- R3m-structured InGaZnO$_{4}$ with 7.7×10²⁰ La atoms per cubic centimeter in place of 6.25% of its Zn atoms, crystal with Ga and Zn in separate layers, periodic array of neutral dopants, at the undoped r2SCAN lattice, no spin-orbit coupling: LAK on r²SCAN geometries (remark: the same calculation in HSE06 missed its lab check) rise of the absorption edge (undoped host with as many electrons in rigid bands) 0.979 eV, optical effective mass (undoped host with as many electrons in rigid bands) 0.394 m_e, unscreened plasma energy (undoped host with as many electrons in rigid bands) 1.64 eV
- P-4m2 phase of GaAlAs$_{2}$ in which zinc substitutes for 12.5% of the aluminum atoms (1.4×10²¹ dopants per cm³), ordered alloy, periodic array of neutral dopants, at the undoped r2SCAN lattice, no spin-orbit coupling: LAK on r²SCAN geometries (remark: the same calculation in HSE06 missed its lab check) rise of the absorption edge (undoped host with as many holes in rigid bands) 0.330 eV, optical effective mass (undoped host with as many holes in rigid bands) 0.526 m_e, unscreened plasma energy (undoped host with as many holes in rigid bands) 1.89 eV